Computed values

## α-cristobalite SiO2(101) with 4.9 single silanols per nm², C atom (in C10H26HfN3; bonded to 3 H and C; one of 5 alike) of the adsorbed product of the step O-Hf(NEt2)3* → O-Hf(NHEt)(NEt2)2* + CH2=CH2 (earlier: Hf(NEt2)4 binds at O-H and loses NEt2 as HNEt2), coverage 0.61 per nm²
r2SCAN+rVV10 results
remark: the product may have lower forms
bond length C-H: 1.09 Å
bond length C-C: 1.52 Å
height above the adsorbate-free surface's top heavy atom: 1.6 Å